crystal; case; functional; remark; result
wurtzite ZnO with Mg on 25% of the cation sites, with the dopants filling whole columns along c; stress-free, Zn36Mg12O48 cell, uniform polarization reversal through the layered hexagonal structure; DFT (LDA); -; c-axis spontaneous polarization, half the polarization change on switching 85.8 μC cm⁻²
polar orthorhombic (Pca21) Hf0.5Zr0.5O2 with uncompensated vacancies on 1.56% of the O sites; (001) film at 0% biaxial strain, one quasi-random Hf16Zr16O63 cell; r²SCAN+rVV10; -; "average Born effective charge of Hf 5.29 e; average Born effective charge of Zr 5.21 e; average Born effective charge of O -2.67 e"
low-density amorphous structure of InGaZnO4 at 5.24 grams per cubic centimetre; "Zn atom (neighbours O at 1.93, 1.96, 1.96 and 2.11 Å; nearest metal Ga at 2.93 Å), defect-free, melt-quenched sample 8"; r²SCAN ΔSCF; "not checked against measurements; a learned potential made the glass"; Zn 2p XPS binding energy shift vs. the mean over Zn atoms in the defect-free film 0.02 eV
gaseous Al(N(CH3)2)2(hfac); 10 Pa in 100 Pa of N2, hfac: hexafluoroacetylacetonate; unimolecular rate theory on ωB97M(2)//PBE0-D3(BJ); the same calculation in ωB97M-V missed its lab check on main-group rates; "common logarithm of the upper bound to the total one-step unimolecular thermal decomposition rate in s⁻¹ at 100 °C -18.6; common logarithm of the upper bound to the total one-step unimolecular thermal decomposition rate in s⁻¹ at 200 °C -11.9; common logarithm of the upper bound to the total one-step unimolecular thermal decomposition rate in s⁻¹ at 300 °C -7.3; common logarithm of the upper bound to the total one-step unimolecular thermal decomposition rate in s⁻¹ at 400 °C -3.5; temperature for an upper-limit total one-step unimolecular decomposition rate of 0.01 s⁻¹ 450 °C"